Simulation summary

DFT-r2SCAN gives CaNiGeH (P4/nmm) an unscreened plasma energy of the conduction electrons of 4.32 eV, a lowest unscreened intraband plasma energy over electric-field directions of 1.32 eV, a lowest plasmon frequency of 14.79 eV, a LSPR quality factor −ε′/ε″ (λ = 633 nm) of 0.23, an absorptance averaged over the solar spectrum in the opaque limit of 51 % and a T_lum (film thickness 10 nm) of 48 %.
DFT-r2SCAN gives orthorhombic InNi4Y (Cmmm) an unscreened plasma energy of the conduction electrons of 4.09 eV, a lowest plasmon frequency of 13.18 eV, a LSPR quality factor −ε′/ε″ (λ = 633 nm) of 0.53, an absorptance averaged over the solar spectrum in the opaque limit of 35 %, a T_lum (film thickness 10 nm) of 28 % and a spectral width of the hyperbolic regime of 0.00 eV.
DFT-r2SCAN gives orthorhombic BLaRh3Si (Cmcm) an unscreened plasma energy of the conduction electrons of 2.52 eV, a lowest unscreened intraband plasma energy over electric-field directions of 2.03 eV, a lowest plasmon frequency of 12.81 eV, an absorptance averaged over the solar spectrum in the opaque limit of 49 %, a T_lum (film thickness 10 nm) of 26 % and a spectral width of the hyperbolic regime of 0.00 eV.
DFT-r2SCAN gives tetragonal AlNi9Sc2 (P4/mmm) an unscreened plasma energy of the conduction electrons of 3.26 eV, a lowest unscreened intraband plasma energy over electric-field directions of 2.86 eV, a lowest plasmon frequency of 13.61 eV, a LSPR quality factor −ε′/ε″ (λ = 633 nm) of 0.16, an absorptance averaged over the solar spectrum in the opaque limit of 39 % and a T_lum (film thickness 10 nm) of 16 %.
DFT-r2SCAN gives SrAg2Sn2 (I4/mmm) an unscreened plasma energy of the conduction electrons of 5.42 eV, a lowest unscreened intraband plasma energy over electric-field directions of 4.83 eV, a lowest plasmon frequency of 11.63 eV, an absorptance averaged over the solar spectrum in the opaque limit of 46 %, a T_lum (film thickness 10 nm) of 36 % and a spectral width of the hyperbolic regime of 0.00 eV.
DFT-r2SCAN gives tetragonal GaPd2Pt6 (P42/mnm) an unscreened plasma energy of the conduction electrons of 4.73 eV, a lowest unscreened intraband plasma energy over electric-field directions of 4.60 eV, a LSPR quality factor −ε′/ε″ (λ = 633 nm) of 0.81, an absorptance averaged over the solar spectrum in the opaque limit of 25 %, a T_lum (film thickness 10 nm) of 21 % and a spectral width of the hyperbolic regime of 0.00 eV.
DFT-r2SCAN gives monoclinic Au5La4Pt2 (P2/m) an unscreened plasma energy of the conduction electrons of 3.49 eV, a lowest unscreened intraband plasma energy over electric-field directions of 3.24 eV, a lowest plasmon frequency of 10.62 eV, a LSPR quality factor −ε′/ε″ (λ = 633 nm) of 0.10, an absorptance averaged over the solar spectrum in the opaque limit of 45 % and a T_lum (film thickness 10 nm) of 38 %.
DFT-r2SCAN gives cubic AuPdScY (F-43m) an unscreened plasma energy of the conduction electrons of 6.02 eV, a lowest plasmon frequency of 11.97 eV, a LSPR quality factor −ε′/ε″ (λ = 633 nm) of 0.69, an absorptance averaged over the solar spectrum in the opaque limit of 39 %, a T_lum (film thickness 10 nm) of 55 % and an interband ε2 averaged over 800–2500 nm of 11.